DFT-PBE predicts that the (110) surface of rock-salt TiC in Fm-3m (12.3 Å film) has a DOS near E$_{F}$ (about ±0.2 eV) of 0.362 states/eV per atom.